Simulation summary

RPBE predicts that Si substituting for Cu at the metastable form of the coincidence interface of Al-terminated θ-CuAl2(001) with N-terminated WC-type TaN(0001) (Γ = 1/1.08 atoms/nm², 3:15 interface supercell, twisted by 15°, TaN lattice strained 0.1% and -3.7%) (remark: not checked against measurements; an idealized interface, with no sites tried inside the TaN; the clean interface may be only metastable; a lower structure may exist) has a segregation energy from a substitutional site in bulk CuAl2 (negative if bound) (most stable site) of -0.36 eV.
RPBE predicts that Mg substituting for Cu at the (112)[1-10] symmetric tilt grain boundary in θ-CuAl2 (one solute atom per 0.83 nm²) (remark: not checked against measurements) has a segregation energy from a substitutional site in bulk CuAl2 (negative if bound) (most stable site) of -0.85 eV.
RPBE predicts that substitutional Ru_Cu at the coincidence boundary between θ-CuAl2 (001) with Al termination and TiN (001) (Γ = 1/0.72 atoms/nm², 1:4 interface supercell, twisted by 0°, TiN lattice strained 0.3% and 0.3%) (remark: not checked against measurements; an idealized interface, with no sites tried inside the TiN) has a segregation energy from a substitutional site in bulk CuAl2 (negative if bound) (most stable site) of -0.75 eV.